| formula | system | theory | remark | Ni 2p3/2 chemical shift referenced to the substrate's own Ni 2p3/2 line [eV] |
|---|---|---|---|---|
| pristine (010) facet of Pnma NiSi (smallest lattice constant b) | surface Ni atom (bonded to H and 4 Si, and to Si of the adsorbate; 0.2 Å above the adsorbate-free surface's top heavy atom) beside intact adsorbed SiH3(NiPr2), adsorbed at an areal density of 0.89/nm² | RPBE ΔSCF on r2SCAN+rVV10 geometries | its lab check passed, but had no case like this; the thin slab distorts; the surface is metastable, as it has a lower form | 0.10 |